Simulation summary

DD-RSH-CAM predicts that F6 Li1 Pt1 Rb1 (P312, No. 149) has a calculated smallest direct gap of 10.01 eV.